{"formula": "spinel CuRh2Se4", "case": "-0.75% biaxial strain in the (100) plane", "xc": "MACE-MPA-0 (machine-learned potential)", "strain energy [meV atom⁻¹]": 0.906, "mean in-plane stress (negative in compression) [GPa]": -0.963}